Compound; System; Theory; Remark; H(298 K) − ΣH(free reactants, 298 K) [kJ mol⁻¹]
the reactant complex of the gas-phase reaction C6H5NH2 + cyclo[OSiH2OSiH2OSiH2OSiH2] → C6H5NHSiH2OSiH2OSiH2OSiH2OH; "singlet; second reactant: a molecular model of a siloxane ring of four Si; surface modeled: silica"; PBE0-D3(BJ)//ωB97X-D3(BJ); not checked against measurements; -29.4
reactant complex of the gas-phase reaction Ru(chd)(CO)2 + SiH3OH → RuH(OSiH3)(chd)(CO)2; "singlet; second reactant: a molecular model of a lone silanol, in its smallest model; surface modeled: silica; chd: 1,3-cyclohexadiene"; ωB97M-V//ωB97X-D3(BJ); not checked against measurements; -117.6
intermediate minimum on the potential energy surface for the gas-phase ligand exchange NbF5 + BH3 → NbHF4 + BH2F; singlet, both breaking and forming bonds present; ωB97M-V//ωB97X-D3(BJ); not checked against measurements; -53.8
the reactant complex of the gas-phase reaction Al(CH3CH(CH3)O)(CH3)2 + Si(CH3)(OSiH3)3 → Al(CH3)3 + Si(OSiH3)3(OCH(CH3)2); "singlet; second reactant: a molecular model of a methyl; surface modeled: a low-k organosilicate"; PBE0-D3(BJ)//ωB97X-D3(BJ); not checked against measurements; -90.7